| Crystal | Space group | Case | Method | Theoretical direct band gap [eV] |
|---|---|---|---|---|
| cubic CsRbYTlCl6 | No. 216 | - | r2SCAN | 4.340 |
| hexagonal TiGeC2 | No. 186 | +1.6% equibiaxial strain in (0001) | PBE0 | 2.961 |
| rhombohedral Al6N5As | No. 155 | - | HSE06@PBE | 1.347 |
| WSeTe | - | freestanding sheet | r2SCAN | 1.372 |